Simulation summary

[DFT-r2SCAN] Ba₂Au₃ZnIn₄ [#115]: reflectivity (450 nm) = 48 %, reflectivity (550 nm) = 66 %, reflectivity (633 nm) = 69 %, reflectivity (650 nm) = 68 %
[DFT-r2SCAN] Ba₂Ir₄Sn₃Sb [#115]: reflectivity (450 nm) = 45 %, reflectivity (550 nm) = 49 %, reflectivity (633 nm) = 53 %, reflectivity (650 nm) = 54 %
[r²SCAN+rVV10] In₃Bi [#123]: reflectivity (450 nm) = 79 %, reflectivity (550 nm) = 77 %, reflectivity (633 nm) = 82 %, reflectivity (650 nm) = 83 %
[DFT-r2SCAN] TbPtGe₂ [#71]: reflectivity (450 nm) = 47 %, reflectivity (550 nm) = 47 %, reflectivity (633 nm) = 50 %, reflectivity (650 nm) = 50 %
[DFT-r2SCAN] YMg3Rh8 [R3m]: reflectivity (450 nm) = 65 %, reflectivity (550 nm) = 71 %, reflectivity (633 nm) = 72 %, reflectivity (650 nm) = 73 %
[DFT-r2SCAN] Ca₂Ni₄Ge₃P [#115]: reflectivity (450 nm) = 39 %, reflectivity (550 nm) = 50 %, reflectivity (633 nm) = 58 %, reflectivity (650 nm) = 60 %
[DFT-r2SCAN] Sr2Pt4CuGe3 [P-4m2]: reflectivity (450 nm) = 45 %, reflectivity (550 nm) = 48 %, reflectivity (633 nm) = 58 %, reflectivity (650 nm) = 59 %
[DFT-r2SCAN] ZrFe₄Rh [#216]: reflectivity (450 nm) = 53 %, reflectivity (550 nm) = 60 %, reflectivity (633 nm) = 64 %, reflectivity (650 nm) = 64 %
[DFT-r2SCAN] SrPd9Pt3 [C2/m]: reflectivity (450 nm) = 60 %, reflectivity (550 nm) = 62 %, reflectivity (633 nm) = 65 %, reflectivity (650 nm) = 66 %
[DFT-r2SCAN] AgZn4Ga3 [C2/m]: reflectivity (450 nm) = 80 %, reflectivity (550 nm) = 79 %, reflectivity (633 nm) = 81 %, reflectivity (650 nm) = 81 %
[DFT-r2SCAN] CaAgAl₃ [#63]: reflectivity (450 nm) = 58 %, reflectivity (550 nm) = 55 %, reflectivity (633 nm) = 55 %, reflectivity (650 nm) = 54 %
[r²SCAN+rVV10] Ba2Pd4InBi3 [P-4m2]: reflectivity (450 nm) = 33 %, reflectivity (550 nm) = 47 %, reflectivity (633 nm) = 61 %, reflectivity (650 nm) = 61 %
[DFT-r2SCAN] V5SiC2 [I4/mcm]: reflectivity (450 nm) = 48 %, reflectivity (550 nm) = 54 %, reflectivity (633 nm) = 58 %, reflectivity (650 nm) = 57 %
[r²SCAN+rVV10] NaCePdSe₃ [#11]: reflectivity (450 nm) = 25 %, reflectivity (550 nm) = 27 %, reflectivity (633 nm) = 29 %, reflectivity (650 nm) = 28 %
[DFT-r2SCAN] Sc₃NbRh₄ [#123]: reflectivity (450 nm) = 37 %, reflectivity (550 nm) = 49 %, reflectivity (633 nm) = 57 %, reflectivity (650 nm) = 58 %
[DFT-r2SCAN] CuHf₄N₃ [#166]: reflectivity (450 nm) = 65 %, reflectivity (550 nm) = 58 %, reflectivity (633 nm) = 64 %, reflectivity (650 nm) = 64 %